Simulation summary

Calculations on a Ga atom (bonded to 4 O; to 5 O without the defect; 3.64 Å from the defect) at an O vacancy (charge +2; the missing O was bonded to 4 In; nearest metals In at 2.1 Å, In at 2.2 Å, In at 2.4 Å, In at 2.7 Å and In at 3.2 Å) in amorphous In-Ga-O with In:Ga = 2:1 with HSE06 on r²SCAN geometries (remark: such values missed their lab check; a learned potential made the glass) yield a ⁷¹Ga quadrupole coupling constant (C_Q) of 26.6 MHz. With PBEsol ΔSCF on r²SCAN+rVV10 geometries, we obtain for an N atom (in C2H6N; bonded to 2 C, and to Si of the surface) of reacted Zr(NMe2)4 (split into C6H18FN3Zr (with F from the slab, with no bond to the surface) and C2H6N (on Si)) on β-Si3N4(0001) with 6.0 F and 6.0 NH per nm² (coverage 0.67 per nm²) (remark: its lab check passed, but had no case like this; other products may be lower) a binding energy Eb of the nitrogen 1s level with respect to the vacuum level of the surface without adsorbates (calibrated to one measured line) of 403.90 eV and a N 1s binding energy shift relative to the substrate peak of 1.10 eV. With G0W0@ωB97X-D3(BJ)//ωB97X-D3(BJ), we obtain for gaseous AlMe2(OSiH3) (name: dimethyl(siloxo)aluminium) (remark: not checked against measurements) a binding energy of occupied level 8, counted from the highest, with levels of like energy grouped of 15.2 eV, a binding energy of occupied level 9, counted from the highest, with levels of like energy grouped of 18.3 eV, a binding energy of occupied level 10, counted from the highest, with levels of like energy grouped of 22.1 eV and a binding energy of occupied level 11, counted from the highest, with levels of like energy grouped of 29.9 eV. With HSE06, we obtain for N on Si's site next to Se on Si's site in diamond cubic Si (Fd-3m) (charge 0, spin 1/2, about C3v symmetry, nucleus: Si with 4 Si at 2.35 to 2.37 Å, 3.75 Å from the atom with the most spin, mean of 6 alike) (remark: the cell is far too small for this state; sensitive to the k-mesh; the isotropic part lacks core polarization) a smallest-magnitude principal value of the ²⁹Si hyperfine tensor of -12.6 MHz, a ²⁹Si hyperfine parameter A2 (principal values ordered by magnitude) of -13.4 MHz and a ²⁹Si principal hyperfine coupling constant of largest magnitude of -14.8 MHz.